First-principles data

AgInSn (11-20) surface in R3m, No. 160, thickness t = 5.0 Å | optB88-vdW (remark: doubtful: it includes the strain energy of another functional's geometry) | surface energy σ: 0.49 J/m^2
Mg2PdBi in P4/mmm, (110) surface, 9.3 Å film | hybrid DFT (HSE06) (remark: doubtful: it includes the strain energy of another functional's geometry) | surface energy σ: 0.66 J/m^2
VNi2Al3 (110) surface in P4/mmm, No. 123, thickness t = 5.9 Å | WC (remark: doubtful: it includes the strain energy of another functional's geometry) | surface energy σ: 2.04 J/m^2
CrPdAs (010) surface in Pnma, No. 62, thickness t = 7.5 Å | DFT (r2SCAN) | surface energy σ: 1.23 J/m^2